First-principles data

orthorhombic Ca$_2$MgO$_3$(100) surface [Immm, #71], 9.7 Å film by MS-PBEl → ionization potential (IP) 3.65 eV
GaAl4Sb5 [I-4m2], (100) surface, 4.4 Å film by PBEsol → ionization potential (IP) 5.11 eV
monoclinic Rb$_2$MoO$_2$S$_2$(001) surface [C2/c, #15], 8.4 Å film by PBEsol → ionization potential (IP) 5.73 eV
SbAsTe3 [Pnma], sheet, 1 layer by r²SCAN+D3(BJ) → ionization potential (IP) 4.98 eV
Sr$_2$ScSbO$_6$, film with its surfaces parallel to the (010) planes, about 11 Å thick, with Se for the outermost O by PBEsol → ionization potential (IP) 5.89 eV
tetragonal Sr$_2$TeH$_2$(100) surface [I4/mmm, #139], 12.3 Å film by N12-SX → ionization potential (IP) 2.48 eV
InTe [R-3m], sheet, 3 layers by optB86b-vdW → ionization potential (IP) 5.07 eV
Br4 Cl2 Ru1 Tl2 (001) [C2/m], 11.7 Å slab by HISS → ionization potential (IP) 7.09 eV
orthorhombic ordered Hg$_{0.2}$Zn$_{0.8}$Te(100) surface [Imm2, #44], 8.7 Å film by HSE06 → ionization potential (IP) 5.67 eV
monoclinic Al$_5$P$_2$As$_2$Sb(010) surface [Cm, #8], 8.0 Å film by SCAN → ionization potential (IP) 5.60 eV
Cs2K2OsO4 [C2/m], (010) surface, 6.4 Å film by r2SCAN → ionization potential (IP) 1.52 eV
orthorhombic CsIO$_3$(110) surface [Pmn2$_1$, #31], 15.0 Å film by r²SCAN+rVV10 → ionization potential (IP) 6.00 eV
AuBiO$_2$, film with its surfaces parallel to the (001) planes, about 12 Å thick (on the ordered crystal's own axes) by LDA → ionization potential (IP) 5.06 eV
rhombohedral Ga$_3$Al$_2$P$_2$Sb$_3$(11$\bar{2}$0) surface [R3m, #160], 8.3 Å film by HSE06 → ionization potential (IP) 5.30 eV
rhombohedral AgF$_2$H(11$\bar{2}$0) surface [R$\bar{3}$m, #166], 7.4 Å film by r2SCAN → ionization potential (IP) 6.26 eV
Rb2ZrBr6 [Fm-3m], (111) surface, 12.3 Å film by HISS → ionization potential (IP) 7.61 eV